First-principles data

Crystal & System & Method & Remark & Result \\
\hline
Ru (0001), bare & reaction MoOF4 → MoF4* + O*, simulation cell cross-section 1.01 nm² & r²SCAN+rVV10 & this method missed its lab check on barriers; a lower path may exist; a structure isn't fully relaxed; an unconfirmed saddle & transition-state energy relative to the separated reactants -2.07 eV \\
bare TiN(100) & reaction MoCl5 → MoCl4* + Cl* at a full inhibitor layer of 1,2,4-triazole (bound by triazole → C2H2N3* + ½ H2; 5.6 per nm²), less one molecule per cell,, 1.78 nm² cell & rev-vdW-DF2//r²SCAN+rVV10 & not checked against measurements; from a constrained structure, not a true saddle & transition-state energy relative to the separated reactants -2.33 eV; increase in TS energy caused by the inhibitor, relative to the uninhibited surface, each at its best site 2.49 eV \\
a-Ta$_2$O$_5$ slab with 4.7 surface OH per nm² & reaction [C5H7O2]* + HfCl4 → Cl* + [C5H7O2]HfCl3* at a full inhibitor layer of acetylacetone (enol) (bound by Hacac + OH* → C5H7O2* + H2O; 3.1 per nm²), less one molecule per cell,, simulation cell cross-section 1.27 nm² & ωB97M-V//r²SCAN+rVV10 & not checked against measurements; a higher saddle may lie on the way; from a constrained structure, not a true saddle; one patch of a glass that a learned potential made; the slab has a lower form & transition-state energy relative to the separated reactants -1.07 eV; energy barrier with respect to the adsorbed state 1.64 eV \\
Si$_{30}$C$_{10}$O$_{55}$H$_{30}$ model of organosilicate glass (SiCOH) with a methyl-to-silicon ratio of 1:3 & reaction Si-CH3 + H2 → Si-H + CH4 of one molecule with one Si-CH3 bond, a single typical 1.83 Å bond between the attacked Si (bound to 3 O, 1 C) and the leaving C (bound to 3 H, 1 Si, angles to the bond 109°, 111°, 113°) & PBE0-D3(BJ) on r²SCAN+rVV10 geometries & barely checked against measurements; the glass is a bond-switching model; other bonds change too; probably about 0.2 eV too low, to judge by coupled cluster on molecules & reaction barrier measured from the free molecule and the empty glass 2.94 eV; activation energy relative to the molecule's lowest-energy state next to the bond 3.04 eV \\
a-SiO$_2$ slab with 4.1 surface OH per nm² & reaction O-H* + MoCl5 → O-MoCl4* + HCl at a full inhibitor layer of acetic acid (bound by AcOH + OH* → C2H3O2* + H2O; 3.4 per nm²), less one molecule per cell,, simulation cell cross-section 1.45 nm² & r²SCAN+rVV10 & not checked against measurements; one patch of a glass that a learned potential made; the slab has a lower form & transition-state energy relative to the separated reactants 0.19 eV; energy barrier with respect to the adsorbed state 1.33 eV; increase in TS energy caused by the inhibitor, relative to the uninhibited surface, each at its best site 0.60 eV; ΔE$_r$ for forming the adsorbed products from the non-interacting reactants -0.43 eV; overall reaction energy, separated reactants to separated products -0.22 eV \\
hydroxylated m-ZrO$_2$($\bar{1}$11), bridging OH coverage 4.5 nm⁻² & reaction O-H* + MoO2Cl2 → O-MoO2Cl* + HCl at a full inhibitor layer of (dimethylamino)trimethylsilane (bound by SiMe3(NMe2) + H* → SiC3H9* + C2H7N; 3.0 per nm²), simulation cell cross-section 1.33 nm² & rev-vdW-DF2//r²SCAN+rVV10 & not checked against measurements; from a constrained structure, not a true saddle; the top may be a constrained point on the way into the layer & transition-state energy relative to the separated reactants 1.07 eV; increase in TS energy caused by the inhibitor, relative to the uninhibited surface, each at its best site 2.79 eV \\
hydrogenated amorphous silicon carbonitride (SiCN:H) with 39% H (modelled as Si36N22C28H54) & reaction Si-CH3 + HBr → Si-Br + CH4 of one molecule with one Si-CH3 bond, at one 1.86 Å bond picked as typical, with the attacked Si bonded to 2 N and 2 C, and the leaving C to 3 H and 1 Si at angles of 110°, 111° and 112° to the bond & PBE0-D3(BJ) on r²SCAN+rVV10 geometries & barely checked against measurements; the glass is a bond-switching model; probably about 0.2 eV too low, to judge by coupled cluster on molecules & reaction barrier measured from the free molecule and the empty glass 1.06 eV; activation energy relative to the molecule's lowest-energy state next to the bond 1.40 eV \\
amorphous Si$_3$N$_4$ with 4.3 NH$_2$ and 4.3 NH per 100 Å² of surface & reaction N-H* + Hf(MeCp)2Me(OMe) → N-Hf(MeCp)2Me* + MeOH (Hf(MeCp)2Me(OMe) = methoxo(methyl)bis(methylcyclopentadienyl)hafnium) at a full inhibitor layer of acetylacetone (enol) (bound by Hacac + NH2* → C5H7O2* + NH3; 3.4 per nm²), simulation cell cross-section 1.16 nm² & optB88-vdW//r²SCAN+rVV10 & not checked against measurements; from a constrained structure, not a true saddle; its edge-sharing tetrahedra may be unusually reactive; one patch of a glass that a learned potential made; the slab has a lower form & transition-state energy relative to the separated reactants 7.53 eV; energy barrier with respect to the adsorbed state 8.55 eV; increase in TS energy caused by the inhibitor, relative to the uninhibited surface, each at its best site 7.77 eV \\
bare Mo(110) & reaction Mo(CO)6 → Mo(CO)5* + CO* at a full inhibitor layer of isopropanol (bound by iPrOH → C3H7O* + ½ H2; 3.9 per nm²), less one molecule per cell,, 1.54 nm² cell & optB88-vdW//r²SCAN+rVV10 & not checked against measurements; from a constrained structure, not a true saddle; the inhibitors move aside, over an unknown barrier & transition-state energy relative to the separated reactants -4.12 eV; increase in TS energy caused by the inhibitor, relative to the uninhibited surface, each at its best site 0.19 eV \\
amorphous Si$_{40}$O$_{70}$ (SiOₓ, x = 1.75) & reaction Si-Si + H2O → Si-OH + H-Si of one molecule with one Si-Si bond, at one 2.35 Å bond picked for a low product and as typical, with the attacked Si bonded to 3 O and 1 Si, and the leaving Si to 3 O and 1 Si at angles of 102°, 103° and 132° to the bond & rev-vdW-DF2 on r²SCAN+rVV10 geometries & barely checked against measurements; the glass is a bond-switching model; other bonds change too; probably about 0.2 eV too low, to judge by coupled cluster on molecules & reaction barrier measured from the free molecule and the empty glass 1.82 eV; activation energy relative to the molecule's lowest-energy state next to the bond 2.36 eV \\
a-Si:H (10% H, H$_{12}$Si$_{108}$ cell) & reaction Si-Si + HF → Si-F + H-Si of one molecule with one Si-Si bond, mean value for 2 representative bonds & r²SCAN on r²SCAN+rVV10 geometries & barely checked against measurements; a learned potential made the glass; some cells of the glass have a lower form; probably about 0.2 eV too low, to judge by coupled cluster on molecules; many such bonds gave no path & reaction barrier measured from the free molecule and the empty glass 1.60 eV \\
bare C54 TiSi$_2$(001) surface & reaction [C4H9S]* + Ru(tmm)(CO)3 → [C4H9S]Ru(tmm)(CO)2* + CO (Ru(tmm)(CO)3 = tricarbonyl(trimethylenemethane)ruthenium) at a full inhibitor layer of butanethiol (bound by BuSH → C4H9S* + H*; 5.1 per nm²), less one molecule per cell,, simulation cell cross-section 1.57 nm² & rev-vdW-DF2//r²SCAN+rVV10 & not checked against measurements; a higher saddle may lie on the way; an unconfirmed saddle; the slab has a lower form & transition-state energy relative to the separated reactants 1.54 eV; energy barrier with respect to the adsorbed state 1.89 eV \\
amorphous TiO2 with 4.1 OH per nm² & reaction MoCl5 → MoCl4* + Cl* at a full inhibitor layer of 3-hexyne (bound by hexyne + H* → C6H11*; 2.7 per nm²), 1.46 nm² cell & HSE06-D3(BJ)//r²SCAN+rVV10 & not checked against measurements; from a constrained structure, not a true saddle; its electronic state is in doubt; one patch of a glass that a learned potential made & transition-state energy relative to the separated reactants -0.09 eV; energy barrier with respect to the adsorbed state 1.21 eV; increase in TS energy caused by the inhibitor, relative to the uninhibited surface, each at its best site 1.48 eV \\
a-Al$_2$O$_3$ slab with 7.2 surface OH per nm² & reaction O-H* + Mo(NMe2)4 → O-Mo(NMe2)3* + HNMe2 (Mo(NMe2)4 = tetrakis(dimethylamido)molybdenum), simulation cell cross-section 1.11 nm² & HSE06-D3(BJ)//r²SCAN+rVV10 & r2SCAN+rVV10 missed its lab check on barriers; a lower path may exist; a structure isn't fully relaxed; one patch of a glass that a learned potential made; the slab has a lower form & transition-state energy relative to the separated reactants -1.02 eV \\
model native oxide of Cu: Cu$_2$O(100), bridging OH coverage 5.6 per nm² & reaction [C4H9S]* + Ru(EtCp)2 → EtCp* + [C4H9S]Ru(EtCp) (Ru(EtCp)2 = bis(ethylcyclopentadienyl)ruthenium) at a full inhibitor layer of butanethiol (bound by BuSH + OH* → C4H9S* + H2O; 5.6 per nm²), simulation cell cross-section 1.43 nm² & r²SCAN+rVV10 & not checked against measurements; a surface atom is drawn up, over an unknown barrier; an inhibitor lifts off the surface, over an unknown barrier; from a constrained structure, not a true saddle & transition-state energy relative to the separated reactants 5.67 eV \\
bare W(110) & reaction Mo(NMe2)4 → Mo(NMe2)3* + NMe2* (Mo(NMe2)4 = tetrakis(dimethylamido)molybdenum) at a full inhibitor layer of butanethiol (bound by BuSH → C4H9* + S* + ½ H2; 2.7 per nm²), less one molecule per cell,, 1.48 nm² cell & optB88-vdW//r²SCAN+rVV10 & not checked against measurements; the inhibitors move aside, over an unknown barrier; the top may be a constrained point on the way into the layer & transition-state energy relative to the separated reactants 0.09 eV; increase in TS energy caused by the inhibitor, relative to the uninhibited surface, each at its best site 4.25 eV \\
amorphous MoO3 with 4.1 OH per nm² (a model of molybdenum's native oxide) & reaction [C4H9S]* + HfCl4 → Cl* + [C4H9S]HfCl3 at a full inhibitor layer of butanethiol (bound by BuSH + OH* → C4H9S* + H2O; 4.1 per nm²), 1.46 nm² cell & rev-vdW-DF2//r²SCAN+rVV10 & not checked against measurements; from a constrained structure, not a true saddle; one patch of a glass that a learned potential made; the products lie above the transition state & transition-state energy relative to the separated reactants 0.75 eV \\
Si$_{32}$P$_4$O$_{74}$ supercell representing PSG with Si/P = 8 & reaction Si-O + HCl → Si-Cl + H-O of one molecule with one Si-O bond, one bond chosen as representative, 1.63 Å long, coordination 4 O at the attacked Si and 2 Si at the leaving O, angle at that O 156° & r²SCAN+rVV10 & barely checked against measurements; the glass is a bond-switching model; probably about 0.2 eV too low, to judge by coupled cluster on molecules; the highest of 3 saddles; a higher saddle may lie on the way & reaction barrier measured from the free molecule and the empty glass 1.79 eV; activation energy relative to the molecule's lowest-energy state next to the bond 2.26 eV \\
a-HfO$_2$ slab with 6.7 surface OH per nm² & reaction [C2H3O2]* + Hf(OtBu)4 → OtBu* + [C2H3O2]Hf(OtBu)3* (Hf(OtBu)4 = tetrakis(tert-butoxo)hafnium) at a full inhibitor layer of acetic acid (bound by AcOH + OH* → C2H3O2* + H2O; 6.7 per nm²), less one molecule per cell,, simulation cell cross-section 1.19 nm² & HSE06-D3(BJ)//r²SCAN+rVV10 & not checked against measurements; from a constrained structure, not a true saddle; one patch of a glass that a learned potential made; other bonds change too & transition-state energy relative to the separated reactants 0.87 eV \\
Pt (111), bare & reaction [C2H5O]* + Ru(tmm)(CO)3 → [C2H5O]Ru(tmm)(CO)2* + CO (Ru(tmm)(CO)3 = tricarbonyl(trimethylenemethane)ruthenium) at a full inhibitor layer of ethanol (bound by EtOH → C2H5O* + ½ H2; 4.2 per nm²), less one molecule per cell,, simulation cell cross-section 1.67 nm² & optB88-vdW//r²SCAN+rVV10 & not checked against measurements & transition-state energy relative to the separated reactants 0.97 eV; energy barrier with respect to the adsorbed state 1.77 eV; ΔE$_r$ for forming the adsorbed products from the non-interacting reactants 0.60 eV; overall reaction energy, separated reactants to separated products 0.80 eV \\
Si(100)-2×1:H, with a single H on every dimer atom & reaction Si-H* + MoO2Cl2 → Si-MoO2Cl* + HCl (with one of its O inserted into a bond of the surface), simulation cell cross-section 1.18 nm² & HSE06-D3(BJ)//r²SCAN+rVV10 & r2SCAN+rVV10 missed its lab check on barriers; a spin crossing wasn't calculated; a structure isn't fully relaxed; other bonds change too; the saddle may be that of another motion & transition-state energy relative to the separated reactants 0.43 eV; largest barrier from any local minimum along the path 1.03 eV \\
Cu (111), bare & reaction HfCp(NMe2)3 → C11H22HfN3* + H* (by C-H scission; HfCp(NMe2)3 = (cyclopentadienyl)tris(dimethylamido)hafnium) at a full inhibitor layer of aniline (bound by aniline → C6H6N* + ½ H2; 5.4 per nm²), less one molecule per cell,, simulation cell cross-section 1.48 nm² & rev-vdW-DF2//r²SCAN+rVV10 & not checked against measurements; an unconfirmed saddle & transition-state energy relative to the separated reactants 1.97 eV; energy barrier with respect to the adsorbed state 2.53 eV; increase in TS energy caused by the inhibitor, relative to the uninhibited surface, each at its best site 2.31 eV \\
organosilicate glass (SiCOH) with CH3/Si = 2/3 (Si$_{27}$C$_{18}$O$_{45}$H$_{54}$ model) & reaction Si-CH3 + H2S → Si-SH + CH4 of one molecule with one Si-CH3 bond, one site picked for a low-lying TS, d(Si–C) = 1.83 Å, attacked Si bound to 3 O + 1 C, leaving C to 3 H + 1 Si, ∠Si–C–X = 111°, 111°, 111° & r²SCAN+rVV10 & barely checked against measurements; the glass is a bond-switching model; probably about 0.2 eV too low, to judge by coupled cluster on molecules & reaction barrier measured from the free molecule and the empty glass 1.97 eV; activation energy relative to the molecule's lowest-energy state next to the bond 2.17 eV \\
silicon-rich hydrogenated amorphous silicon nitride (SiN:H) with 13% H (modelled as Si52N56H16) & reaction Si-N + H2O → Si-OH + H-N of one molecule with one Si-N bond, lowest found in a search over such bonds & r²SCAN on r²SCAN+rVV10 geometries & barely checked against measurements; the glass is a bond-switching model; probably about 0.2 eV too low, to judge by coupled cluster on molecules & reaction barrier measured from the free molecule and the empty glass 0.02 eV \\